First-principles data

| compound | symmetry | method | remark | formation energy per atom [eV/atom] | experimental value |
|---|---|---|---|---|---|
| hexagonal HfN (hafnium nitride) | P63/mmc | RPA@r2SCAN | - | -1.75 | HfN (Fm-3m): formation enthalpy -371 kJ/mol |
| cubic CaMgIn2 | Fm-3m | r2SCAN meta-GGA | - | -0.38 | - |
| TiHfAu | P-3m1 | r2SCAN meta-GGA | - | -0.19 | - |
| tetragonal KN3 (potassium azide) | P4/mmm | RPA@r2SCAN | - | 0.00 | KN3 (I4/mcm): formation enthalpy -0.33 kcal/mol, or -0.00358 eV/atom |
| Rb2TlPO4 | Imm2 | mBEEF | - | -2.20 | - |
| Y2ScInN4 | P4/mmm | r2SCAN+D3(BJ) | - | -1.51 | - |
| cubic CaIn3Pd4 | Im-3m | mBEEF | - | -0.63 | - |
| orthorhombic Rb2PtSe2 | Immm | optB86b-vdW | doubtful: it includes the strain energy of another functional's geometry | -0.93 | - |